First-principles data

When tetragonal Cu₂InGaSe₄(102) surface (space group I4̄2m, no. 121) (Se-terminated, with Cu₂InGaSe₂ beneath) is calculated with DFT-r2SCAN, the tensile surface stress τ averaged over in-plane directions is 0.3 N/m.